Crystal  Space group  Functional  Formation energy [eV per atom]
Si5S6  C2/m  GGA-PBEsol  -0.22
Cu3AgCd2Si2Se8  C2, No. 5  PET-OMAD-S (machine-learned potential)  -0.35